Simulation summary

[PBEsol ΔSCF on r2SCAN+rVV10 geometries] p(2×1)-O/Mo(110) (0.5 ML, threefold hollow), W atom (bonded to 5 Cl, and to O of the surface) of intact adsorbed WCl5, adsorbate coverage of 0.89 per nm² (remark: not checked against measurements; partly dissociated, with a bond stretched by over 18%; at best metastable, as a reacted form is lower; about the mean of a spin-split line; may include a change of magnetic state; less sure for a transition metal in a compound): XPS chemical shift of W 4f7/2 vs. W bonded to 6 F in WF6(g) (adsorbate-free surface work function added) = -7.55 eV
[PBEsol ΔSCF on r2SCAN+rVV10 geometries] bare Ir(111) slab, W atom (bonded to 5 Cl, and to 3 Ir of the surface) of intact adsorbed WCl5, adsorbate coverage of 0.98 per nm² (remark: not checked against measurements; about the mean of a spin-split line; less sure for a transition metal in a compound): XPS chemical shift of W 4f7/2 vs. W bonded to 6 F in WF6(g) (adsorbate-free surface work function added) = -7.16 eV
[PBEsol ΔSCF on r2SCAN+rVV10 geometries] OH-terminated m-HfO2(-111) (terminal OH: 2.3 nm⁻², bridging OH: 2.3 nm⁻²), W atom (in C8H19N2OW; bonded to 2 N and O, and to 2 O of the surface) of the adsorbed product of the step O-W(NtBu)2(NMe2)* + H2O → O-W(NtBu)2(OH)* + HNMe2 (earlier: W(NtBu)2(NMe2)2 binds at O-H and loses NMe2 as HNMe2), adsorbate coverage of 0.76 per nm² (remark: not checked against measurements; the product may have lower forms; less sure for a transition metal in a compound): core-level W 4f7/2 binding-energy shift (relative to W bonded to 4 N in gaseous W(NtBu)2(NMe2)2) = 0.92 eV
[PBEsol ΔSCF on r2SCAN+rVV10 geometries] bare Rh(111) slab, W atom (in Cl4W; bonded to 4 Cl, and to 3 Rh of the surface) of the adsorbed product of the step WCl5 → WCl4* + Cl*, adsorbate coverage of 1.01 per nm² (remark: not checked against measurements; the product may have lower forms; less sure for a transition metal in a compound): XPS chemical shift of W 4f7/2 vs. W bonded to 6 F in WF6(g) (adsorbate-free surface work function added) = -7.46 eV